Calculated properties

r2SCAN+rVV10 predicts that a BN (0001) [P6₃/mmc]/TiN (100) [Fm-3m] stack (remark: an idealized interface; this method failed its lab check) has an inverse interface capacitance 1/Ci (ions relaxed) of 0.3 m²/F and an extra SiO₂-equivalent thickness with electronic and lattice screening of 0.1 Å.

r2SCAN+rVV10 predicts that RuAl (110) on Al₂O₃ (0001) (corundum type) (remark: this method failed a lab check: a work of adhesion's change between two substrates) has an ideal work of separation of 1.38 J/m2, an interfacial work of adhesion (bounded above by 2γ of the metal) of 1.38 J/m2 and a contact angle of 119 degrees.

r2SCAN+rVV10 predicts that Nb(110) on TiSi(110) (FeB structure) (remark: this method failed its lab check) has an ideal work of separation of 3.53 J/m2, an interfacial work of adhesion (bounded above by 2γ of the metal) of 3.53 J/m2 and a contact angle of 65 degrees.

r2SCAN with HSE06 band edges gives PdSn₃ on top of AlN (0001) (remark: this method failed its lab check) an n-type Schottky barrier height of 2.29 eV and a p-type Schottky barrier height of 3.32 eV.

r2SCAN+rVV10 with HSE06 band edges predicts that the LiZnN (110) [F-43m]/C (110) [Fd-3m] interface has a valence band lineup (LiZnN measured from C) of 0.15 eV and a conduction band lineup (LiZnN measured from C) of -3.25 eV.

a dielectric-dependent hybrid + SOC predicts that La0.5Y0.5Al0.5Ga0.5O3/LaAlO3 on La0.5Y0.5Al0.5Ga0.5O3(001) has a valence band lineup (La₀.₅Y₀.₅Al₀.₅Ga₀.₅O₃ measured from LaAlO₃) of -0.149 eV, a computed energy gap of La₀.₅Y₀.₅Al₀.₅Ga₀.₅O₃ of 7.115 eV and a computed energy gap of LaAlO₃ of 5.657 eV.

r2SCAN+rVV10 predicts that Al (001) on anti-CdI2-type Ta₂C (01−11) (remark: this method failed its lab check) has an ideal work of separation of 3.05 J/m2, an interfacial work of adhesion (bounded above by 2γ of the metal) of 2.39 J/m2 and a contact angle of 0 degrees.

DFT-r2SCAN predicts that Rh on top of InAlAs₂ (001) has an interface energy of -0.39 J/m2.